DFT results

Within optB88-vdW, MgSc5Ir4 (P4/mmm) is found to have a DOS near EF (about ±0.2 eV) of 0.352 states/eV per atom. Within PBEsol, La2YLu3O9 (P3m1) is found to have a modulus of rigidity (Hill average) of 36.04 GPa, an E_VRH of 99.75 GPa, an elastic stiffness constant C11 of 230.8 GPa and an elastic stiffness constant C12 of 155.3 GPa. Within r2SCAN+rVV10, a palladium-on-rhodium substitution in Hf2RuRh (Fm-3m) (1 in 8) is found to have a ΔE_sub of 0.63 eV. A nickel-on-palladium substitution in PdAu2Zn5 (C2/m) (1 in 4) was studied in PBEsol, where its ΔE_sub equals 0.79 eV. Within PBEsol, the (100) surface of PdGa3 (Cmcm) (5.1 Å film) is found to have a calculated E_gap of 0.00 eV. A 2D sheet of W2S3Se (P21/m) (1 layer) was studied in HSEsol, where its calculated E_gap equals 2.29 eV. An antimony-on-aluminum substitution (site 3 of 3) in RuAl6 (Cmcm) (1 in 24) was studied in r2SCAN, where its ΔE_sub equals 1.71 eV. An iron-on-magnesium substitution in güggenite (MgCu2O3) (1 in 8) was studied in LDA, where its spin polarisation near the Fermi level equals -5.76 %, its M_tot per cell equals 3.881 Bohr magnetons and its largest atomic spin magnetic moment equals 3.629 Bohr magnetons. Within r2SCAN, MoWPt6Cu4 (I4/mmm) is found to have an average volume per atom of 14.1 A^3/atom. Within LDA, Mn5Ir(10-10) surface (P-62m) (3.8 Å film) (remark: doubtful: it includes the strain energy of another functional's geometry) is found to have a surface energy per unit area of 4.06 J/m². Within r2SCAN, the (110) surface of NbRh2Al3 (P4/mmm) (10.4 Å film) is found to have an average nearest-neighbour interatomic distance of 2.569 Å, a separation of the film's two opposite outermost atomic planes of 8.557 Å and a minimum interatomic distance of 2.489 Å. Within HSE06, a rhodium-on-silicon substitution in Bi2Si3O9 (P63/m) (1 in 6) (remark: doubtful: the cells may differ in a second way, such as a distortion that only some of them made, so their differences needn't come from the stated change) is found to have an average bond length at the dopant site (4 nearest neighbors) of 1.899 Å. Within LDA, SrCa2Zn9 (R-3m) is found to have an average volume per atom of 17.5 A^3/atom. InCrO3(100) surface (Pnma) (8.0 Å film) was studied in r2SCAN (remark: not the ground state), where its CBM depth below vacuum equals 4.57 eV. Within MACE-MPA-0 (machine-learned potential), a neutral C interstitial in Ba8SrPt4 (P-1) (26-atom cell, from the pure elements) is found to have a formation energy E_f of 2.05 eV. Within PBEsol, Sc5Zn4Al(101) surface (P4/mmm) (9.7 Å film) is found to have a surface energy per unit area of 1.68 J/m². Within HSE06, a mercury-on-silver substitution (next to 4 Ag and 8 Pd) in Pd4Ag3Cu (C2/m) (1 in 12) is found to have a ΔE_sub of -0.58 eV. Within HSE03, TiSi2C3 (Imm2) is found to have a calculated E_gap of 1.65 eV. Nb2CrFe3 (R-3m) was studied in PBEsol+DMFT, where its largest long-lived d-shell local moment in the paramagnetic state equals 0.436 Bohr magnetons and its largest instantaneous d-electron local moment equals 1.992 Bohr magnetons. Sn substituting for In in Ba3InSe4Cl (I4/mcm) (1 in 4) was studied in PBEsol+D3(BJ) (remark: doubtful: the moment doesn't fit the electron count, so bands are partly filled on this k-mesh), where its calculated largest energy gap near the Fermi level equals 1.425 eV and its calculated gap between the highest occupied and lowest unoccupied levels equals 0.000 eV. Within HSE06, InAl2Ga2BP6 (Cm) is found to have a crystallographic density Dx of 3.548 g cm⁻³, an average nearest-neighbour interatomic distance of 2.247 Å, a lattice parameter a of 19.89 Å, a b lattice parameter of 3.804 Å, a lattice parameter c of 6.619 Å and a β angle of the conventional unit cell of 109.4 °. Within r2SCAN+SOC, Pt4GaSn (P4/mmm) is found to have a DOS near EF (about ±0.2 eV) of 0.343 states/eV per atom. Within SevenNet-l3i5 (machine-learned potential), the (11-20) surface of RbMgIrCl6 (P312) (9.4 Å film) is found to have a surface energy per unit area of 0.27 J/m². Within PBEsol, Y2Rh2Zn(100) surface (C2/c) (14.3 Å film) is found to have a surface energy per unit area of 1.47 J/m².